Simulation summary

r2SCAN+rVV10 gives C$_{9}$H$_{7}$NO$_{4}$ (space group P2$_{1}$) a mean Bader effective charge Q$_{B}$ of C of 0.20 e, a mean Bader effective charge Q$_{B}$ of H of 0.19 e, a mean Bader effective charge Q$_{B}$ of O of -0.87 e and a mean Bader effective charge Q$_{B}$ of N of 0.36 e.

r2SCAN+rVV10 gives Sn$_{3}$Cs$_{4}$Br$_{10}$ (space group I4/mmm) an electron effective mass for density of states calculations of 0.73 mₑ, an effective density of states in the conduction band at room temperature of 1.6e+19 cm⁻³, an energy difference between the first and second conduction bands of 0.00 eV, a hole mass of 0.14 mₑ, a DOS effective mass m*$_{DOS}$ (holes) of 0.32 mₑ and an effective DOS N$_{v}$ (T = 300 K) of 4.5e+18 cm⁻³.

r2SCAN+SOC predicts that CsSr2GaO4 (space group Cmcm) has a SOC-induced valence-band spin splitting of 0.00 meV, a k-linear spin-splitting coefficient of the valence band of 0.00 eV Å, an energy separation of the spin-split conduction bands of 0.00 meV and a spin-splitting coefficient α$_{CB}$ of 0.00 eV Å.

HSE06 gives Nb$_{2}$Ba$_{6}$O$_{11}$ (space group P1) a calculated bandgap of 4.91 eV.

r2SCAN+rVV10 shifted to the HSE06 gap gives PrNdH2I4 (space group P-6m2) (remark: 4f levels left out) a photon energy at which the direct absorption coefficient reaches 1 μm⁻¹ of 3.91 eV, a calculated offset of the absorption onset above the band gap of 0.27 eV, a photon energy at which the direct absorption coefficient reaches 10 μm⁻¹ of 4.05 eV, an optical absorption coefficient for vertical transitions at a wavelength of 589 nm of 0.00 per μm and an ideal solar cell efficiency η (thickness L = 0.5 μm, direct absorption) of 0.1 %.

r2SCAN gives RuYGeSi (space group P2$_{1}$/m) a real part of the dielectric function at 633 nm of 5.9 and an imaginary part of the dielectric function at 633 nm of 13.

HSE06 predicts that NaIrO3 (space group Cmcm) has a calculated bandgap of 0.00 eV.

r2SCAN gives MnPdRhS4 (space group Imma) a N_3d(E$_{F}$) of Mn in states/(eV·Mn atom) of 0.29, a N_4d(E$_{F}$) of Pd in states/(eV·Pd atom) of 0.86, a N_4d(E$_{F}$) of Rh in states/(eV·Rh atom) of 0.55 and a N_3p(E$_{F}$) of S in states/(eV·S atom) of 0.44.

r2SCAN gives GaCo$_{2}$Tm$_{6}$ (space group Immm) a modulus of rigidity of 34.5 GPa, a modulus of elasticity in tension of 87.4 GPa, a Poisson ratio of 0.27, a D$_{calc}$ of 9.79 g/cm3, a hydrostatic bulk modulus of 62.8 GPa and an elastic anisotropy (universal index) of 0.04.

r2SCAN gives Au$_{5}$Pt$_{5}$Ba$_{2}$ (space group Pmmm) an elastic constant C$_{44}$ of 48.1 GPa, an elastic constant C$_{55}$ of 40.2 GPa and an elastic constant C$_{66}$ of 54.0 GPa.

r2SCAN+rVV10 predicts that C$_{8}$H$_{12}$S$_{2}$ (space group Cmce) has an electron effective mass m* of 1.20 mₑ.

r2SCAN+rVV10 predicts that YTmH$_{2}$Br$_{4}$ (space group P-6m2) has an energy spacing of the two uppermost valence bands of 0.31 eV.

HSE06 gives barium cobaltate (BaCoO$_{3}$) (space group C2) a calculated direct band gap of 2.22 eV.

r2SCAN predicts that Ti2Nb2VB6 (space group Cmmm) (remark: metallic, and in good metals electrons carry most of the heat) has a B/G ratio of 1.19, a longitudinal sound velocity of 9.54 km/s, a transverse acoustic velocity of 6.00 km/s, an average acoustic velocity of 6.61 km/s, a Debye temp. of 910 K and a minimum lattice thermal conductivity κ$_{min}$ of 2.6 W/mK.

r2SCAN+U predicts that CsMnPO4 (space group Pna21) has an energy above the convex hull of 0.0 meV/atom and a D$_{calc}$ of 3.78 g/cm3.

r2SCAN gives InNi$_{6}$Lu$_{13}$ (space group R-3m) an In quadrupolar coupling magnitude of 23.1 MHz and a highest NQR transition frequency for In of 3.85 MHz.

r2SCAN predicts that Mg$_{17}$Ba$_{2}$ (space group R-3m) has a real part of the dielectric function at 633 nm of -22 and an imaginary part of the dielectric function at 633 nm of 17.

r2SCAN gives AgRu$_{2}$La$_{4}$ (space group Cc) an average atomic basin volume of lanthanum from Bader analysis of 25.4 Å^3, an average atomic basin volume of ruthenium from Bader analysis of 30.1 Å^3 and an average atomic basin volume of silver from Bader analysis of 30.9 Å^3.

r2SCAN+rVV10 predicts that La$_{6}$As$_{5}$S (space group C2/m) has a shortest La–As bond length of 3.06 Å and a shortest La–S bond length of 3.06 Å.

r2SCAN gives InNiTi$_{4}$N$_{2}$ (space group P-6m2) a D(E$_{F}$) of 0.62 per eV per atom.

HSE06 gives silver(III) fluoride (AgF$_{3}$) (space group Pnma) a calculated direct band gap of 2.35 eV.

r2SCAN+rVV10 predicts that C16H16N2O2 (space group P-1) has a formation energy of -0.07 eV/atom.

r2SCAN gives Ga$_{2}$Pd$_{2}$Mg$_{7}$ (space group C2/m) a volume-normalized absorption cross section of a small nanosphere in water (400–700 nm) of 12 μm²/μm³ and a volume-normalized absorption cross section of a small nanosphere in water (700–1350 nm) of 3.4 μm²/μm³.

r2SCAN gives RhPdSe$_{3}$ (space group R-3) a mean Bader effective charge Q$_{B}$ of Pd of 0.29 e, a mean Bader effective charge Q$_{B}$ of Rh of 0.32 e and a mean Bader effective charge Q$_{B}$ of Se of -0.20 e.

r2SCAN gives PtCu$_{2}$Y$_{2}$Ra$_{3}$O$_{10}$ (space group C2/m) a b-axis hole effective mass of 3.4 mₑ, a hole band mass in a direction inclined at 17° to [100] of 3.9 mₑ and a m* of holes at 17° from the normal to (001) of 16 mₑ.

r2SCAN predicts that Rh$_{2}$Nb$_{4}$Ta$_{5}$ (space group C2/m) has a reflectivity for light of wavelength 450 nm of 57 %, a reflectivity for light of wavelength 550 nm of 64 %, a reflectivity for light of wavelength 633 nm of 66 % and a reflectivity for light of wavelength 650 nm of 67 %.

r2SCAN+rVV10 predicts that C8H7ClO (space group P212121) has an electron mass parallel to the a-axis of 2.0 mₑ, a b-axis electron effective mass of 2.6 mₑ and a m$_{e}$* along c of 18 mₑ.

r2SCAN gives Ti8C4Bi (space group C2/m) a number of 6p electrons per bismuth atom in filled states of 3.7 and a normalized first moment of the occupied Bi 6p projected density of states about E$_{F}$ of -3.77 eV.

r2SCAN predicts that In$_{10}$Pb$_{6}$S$_{21}$ (space group C2/m) has an electron effective mass m* of 0.64 mₑ.

r2SCAN gives CaLa2Ag2Al7 (space group R-3m) a shortest Ag–Al bond length of 2.69 Å, a d$_{NN}$(Al–Al) of 2.78 Å, a shortest Ca–Ag bond length of 3.28 Å and a shortest La–Al bond length of 3.30 Å.

r2SCAN gives Sn$_{2}$La$_{5}$Si (space group Pbam) an average atomic basin volume of lanthanum from Bader analysis of 27.9 Å^3, an average atomic basin volume of tin from Bader analysis of 44.7 Å^3 and an average atomic basin volume of silicon from Bader analysis of 37.9 Å^3.

r2SCAN predicts that Pu$_{2}$AgLiSe$_{4}$ (space group P2/m) has a shortest Li–Se bond length of 2.88 Å, a shortest Pu–Se bond length of 2.90 Å and a shortest Ag–Se bond length of 2.91 Å.